Crystal, Space group, Case, Method, Remark, Result
monoclinic ZrO2, -, "iron atom occupying a zirconium lattice site (Fe_{Zr}), charge -1, spin 5/2, about C1 symmetry, nucleus: Fe with 6 O at 1.96 to 2.34 Å, part of the defect and with the most spin", PBEsol on HSE06 geometries, -, net spin within the atom's Voronoi cell 4.048 electrons
"GaN(0001) surface precovered with 3/4 ML OH and 1/4 ML H2O atop Ga, with 5.7 HCl per nm² then adsorbed", -, "removal of one surface atom as GaCl3(g), 1.05 nm² cell", rev-vdW-DF2//r²SCAN+rVV10, "not checked against measurements; a rebuilt layer, which a real surface needn't reach; an upper bound; the polar slab has an unscreened field; the starting surface has a lower form", "E_rem, lowest value among the sites found, any ligands sourced from the surface 2.69 eV"
elementary step CH2NH2* + * → CHNH2* + H* on tetragonal WSi2(112) with Si termination, -, -, r²SCAN+rVV10//rev-vdW-DF2, "the same calculation in rev-vdW-DF2 missed its lab check; the barrier may be too low, as DFT didn't follow the whole path", reaction barrier measured from the adsorbed reactant 1.24 eV
VSi2, P6222, "isolated [2-1-10] wire in vacuum, 0.79 nm in diameter,, 18 atoms per repeat, as V6Si12, 300 K, current along the wire", RPBE on rescaled r²SCAN geometries, not checked against measurements; partly reconstructed from the ideal cut; functionals differ widely on its moments; very sensitive to the Fermi level, Sharvin conductance 2.90 G₀; ballistic conductance per unit cross-sectional area 0.442 ×10¹⁵ S/m²; bulk-normalized ballistic conductance per area 1.06; CRTA conductivity divided by the bulk value at identical τ 1.48